DFT results

RPBE//rev-vdW-DF2 gives the reaction Ru(Me-amd)2(CO)* → Ru(Me-amd)(CO)* + Me-amd* on Ru(10-11) (Me-amd: N,N'-dimethylacetamidinate) (remark: this method puts whole depositions too far uphill; close to its periodic image, so may depend on the cell's size) a surface reaction energy ΔE, each adsorbate in its own cell of -0.35 eV.